r²SCAN gives monoclinic Sr3LaZrNb3O12 (C2/c, #15) a volume per atom of 13.4 Å³ per atom.
r2SCAN+rVV10 gives triclinic In2SnO5 (P1, #1) a volume per atom of 12.3 Å³ per atom.
r²SCAN gives ThCr2Si2-type BaRh2As2 (I4/mmm, #139) a volume per atom of 21.4 Å³ per atom.
r2SCAN+rVV10 gives monoclinic ScIrSbTe5 (C2/m, #12) a volume per atom of 28.3 Å³ per atom.
r2SCAN+rVV10 predicts that ZnInGaS4 (P21/m) has a volume per atom of 21.4 Å³ per atom.
r2SCAN+rVV10 gives Hf2WO7 (P21/c) a volume per atom of 12.2 Å³ per atom.
r²SCAN gives rhombohedral Bi3ZrIr4O14 (R-3m, #166) a volume per atom of 12.2 Å³ per atom.
r²SCAN gives Cu5Ti5Ta4VO25 (P21) a volume per atom of 13.4 Å³ per atom.